Calculated properties

O dangling bond (backed by one Si) with added H near the interface of SiO2 on Si(111) (model 2), 0.7 angstroms inside the SiO2 (amorphous) from interface 2 by r²SCAN (remark: one site in one model; shallow levels aren't counted; a lower structure may be missing) → stable charge across the gap of Si 0.00 e
an O vacancy near the interface of HfO2/SiO2 on Si(001) (model 2), 2.0 Å into the amorphous HfO2 from interface 3, the second interface of SiO2 with HfO2, at a site bonded to 3 Hf by TASK (remark: one site in one model; shallow levels aren't counted; the defect moves or rebonds away from this site; a lower structure may be missing) → stable charge across the gap of Si 2 e
near-interface Si DB (three Si back bonds) with extra Cl in Si2N2O/Si(001), 1.0 Å deep in Si, measured from interface 2 by r²SCAN (remark: one site in one model; shallow levels aren't counted; a lower structure may be missing) → stable charge across the gap of Si 0.00 e